First-principles data

- HfZrO4 [#7], substitutional Ti on the Hf site neighboring substitutional F on the O site, polar orthorhombic phase, Hf and Zr in alternate (001) planes, charge +2, spin 1/2, on the O site with 1 Hf and 2 Zr at a mean 2.11 Å, about C1 symmetry, nucleus: Zr with 7 O at 2.02 to 2.36 Å, 2.36 Å from the atom with the most spin: DD-PBE0 on HSE06 geometries (remark: hardly checked against measurements for such a metal; the isotropic part is numerically unsure by about 3 MHz; the isotropic part lacks core polarization) ⁹¹Zr Fermi contact term A_iso 3.03 MHz
- baddeleyite (ZrO2), substitutional Si on the Zr site neighboring substitutional Nb on the Zr site, charge 0, spin 1/2, about C1 symmetry, nucleus: Zr with 7 O at 2.03 to 2.36 Å, 3.5 Å from the atom with the most spin: PBEsol on HSE06 geometries (remark: hardly checked against measurements for such a metal; the isotropic part is numerically unsure by about 3 MHz; the isotropic part lacks core polarization) ⁹¹Zr Fermi contact term A_iso -6.70 MHz